hexagonal mercury(II) oxide, CB electrons / HSE06 with spin–orbit coupling / Seebeck coefficient at 900 K (doping 1e+18 per cm³) -659 μV/K / Seebeck coefficient at 900 K (doping 1e+19 per cm³) -461 μV/K / Seebeck coefficient at 900 K (doping 1e+20 per cm³) -262 μV/K / Seebeck coefficient at 900 K (doping 1e+21 per cm³) -80 μV/K
3R-molybdenum sulfide selenide (space group R3m), free holes / HSE06 with spin–orbit coupling / Seebeck coefficient at 900 K (doping 1e+18 per cm³) 602 μV/K / Seebeck coefficient at 900 K (doping 1e+19 per cm³) 408 μV/K / Seebeck coefficient at 900 K (doping 1e+20 per cm³) 218 μV/K / Seebeck coefficient at 900 K (doping 1e+21 per cm³) 87 μV/K
ZnInGaSe2S2 (space group P1), free holes / r2SCAN with spin–orbit coupling / Seebeck coefficient at 900 K (doping 1e+18 per cm³) 754 μV/K / Seebeck coefficient at 900 K (doping 1e+19 per cm³) 556 μV/K / Seebeck coefficient at 900 K (doping 1e+20 per cm³) 360 μV/K / Seebeck coefficient at 900 K (doping 1e+21 per cm³) 180 μV/K
La2HfO5 (space group C2/c), electrons / r2SCAN with spin–orbit coupling / Seebeck coefficient at 900 K (doping 1e+18 per cm³) -632 μV/K / Seebeck coefficient at 900 K (doping 1e+19 per cm³) -434 μV/K / Seebeck coefficient at 900 K (doping 1e+20 per cm³) -242 μV/K / Seebeck coefficient at 900 K (doping 1e+21 per cm³) -92 μV/K
wurtz-kesterite Ag2CdSnS4, CB electrons / HSE06 with spin–orbit coupling / Seebeck coefficient at 900 K (doping 1e+18 per cm³) -420 μV/K / Seebeck coefficient at 900 K (doping 1e+19 per cm³) -230 μV/K / Seebeck coefficient at 900 K (doping 1e+20 per cm³) -85 μV/K
Zr3N4 (space group Pnma), holes / r2SCAN with spin–orbit coupling / Seebeck coefficient at 900 K (doping 1e+18 per cm³) 654 μV/K / Seebeck coefficient at 900 K (doping 1e+19 per cm³) 459 μV/K / Seebeck coefficient at 900 K (doping 1e+20 per cm³) 268 μV/K / Seebeck coefficient at 900 K (doping 1e+21 per cm³) 117 μV/K
ZnGa2Te4 (space group P-42m), electrons / HSE06 with spin–orbit coupling / Seebeck coefficient at 900 K (doping 1e+18 per cm³) -563 μV/K / Seebeck coefficient at 900 K (doping 1e+19 per cm³) -370 μV/K / Seebeck coefficient at 900 K (doping 1e+20 per cm³) -191 μV/K
SrLa2HfO6 (space group R3), CB electrons / r2SCAN with spin–orbit coupling / Seebeck coefficient at 900 K (doping 1e+18 per cm³) -677 μV/K / Seebeck coefficient at 900 K (doping 1e+19 per cm³) -480 μV/K / Seebeck coefficient at 900 K (doping 1e+20 per cm³) -291 μV/K / Seebeck coefficient at 900 K (doping 1e+21 per cm³) -146 μV/K
Bi2Te2O7 (space group C2/m), electrons / HSE06 with spin–orbit coupling / Seebeck coefficient at 900 K (doping 1e+18 per cm³) -754 μV/K / Seebeck coefficient at 900 K (doping 1e+19 per cm³) -556 μV/K / Seebeck coefficient at 900 K (doping 1e+20 per cm³) -359 μV/K / Seebeck coefficient at 900 K (doping 1e+21 per cm³) -170 μV/K
cubic potassium fluorosilicate (space group Fm-3m), free holes / r2SCAN with spin–orbit coupling (remark: The holes are so heavy that they may hop rather than move in bands, which the calculation assumes) / Seebeck coefficient at 900 K (doping 1e+18 per cm³) 911 μV/K / Seebeck coefficient at 900 K (doping 1e+19 per cm³) 713 μV/K / Seebeck coefficient at 900 K (doping 1e+20 per cm³) 514 μV/K / Seebeck coefficient at 900 K (doping 1e+21 per cm³) 315 μV/K
tetragonal YOF (space group P4/nmm), holes / HSE06 with spin–orbit coupling / Seebeck coefficient at 900 K (doping 1e+18 per cm³) 866 μV/K / Seebeck coefficient at 900 K (doping 1e+19 per cm³) 667 μV/K / Seebeck coefficient at 900 K (doping 1e+20 per cm³) 469 μV/K / Seebeck coefficient at 900 K (doping 1e+21 per cm³) 270 μV/K
Nb2S9 (space group P-1), CB electrons / r2SCAN with spin–orbit coupling (remark: The undoped crystal's own electrons and holes change the coefficient by 10 μV/K or more up to 10¹⁸ per cm³ at 900 K, and the second set's often at heavier doping and lower temperature too. Those values hang on the gap, and on giving electrons and holes the same relaxation time. r2SCAN usually makes a gap too narrow. HSE06 gives these bands a gap of 2.04 eV) / Seebeck coefficient at 900 K (doping 1e+18 per cm³) -717 μV/K / Seebeck coefficient at 900 K (doping 1e+19 per cm³) -550 μV/K / Seebeck coefficient at 900 K (doping 1e+20 per cm³) -352 μV/K / Seebeck coefficient at 900 K (doping 1e+21 per cm³) -155 μV/K